Ho₂NBrCl₂ (#12); r2SCAN+rVV10; volume 22.3 Å³/atom
KPtO₂ (#63); r2SCAN shifted to the HSE06 gap; refractive index at long wavelengths 2.66; electronic permittivity 7.10; birefringence at long wavelengths 2.100; birefringence at 589 nm 0.616; onset of direct absorption at 1 per μm 1.68 eV; computed onset above band gap 0.01 eV